Calculated properties

## gaseous AlCl(OH)2, name: chlorodihydroxoaluminium
binary-encounter-Bethe (BEB) theory on G0W0 levels//ωB97X-D3(BJ) results
remark: not checked against measurements
total electron-impact ionization cross section at 15 eV: 0.933 Å²
total electron-impact ionization cross section at 20 eV: 3.07 Å²
total electron-impact ionization cross section at 30 eV: 6.16 Å²
total electron-impact ionization cross section at 50 eV: 8.89 Å²
total electron-impact ionization cross section at 70 eV: 9.60 Å²
total electron-impact ionization cross section at 100 eV: 9.49 Å²